DFT results

Zr3HfTi2Ge2P (space group Amm2) | optB86b-vdW (remark: doubtful: it includes the strain energy of another functional's geometry) | formation energy -0.9 eV per atom
GeBi2Se4 (space group No. 166), free-standing 2D crystal, 1 layer thick | rVV10 | formation energy -0.3 eV per atom